Simulation summary

At the GGA-PBEsol level, the (11-20) surface plane of NiRhTi2Sb2 (R3m) (thickness t = 4.2 Å) shows a largest local spin magnetic moment μ_spin of 0.403 μB.
At the HSE06 hybrid DFT level, Na2Li2NpO5 (Cm) shows a largest local spin magnetic moment μ_spin of 0.975 μB.
According to GGA-PBEsol, NpNa4O5 (I4/m) has a largest local spin magnetic moment μ_spin of 0.921 μB.
According to r2SCAN meta-GGA, the (001) surface of Gd2SCl4 (C2/c) (10.3 Å film) has a largest local spin magnetic moment μ_spin of 6.994 μB.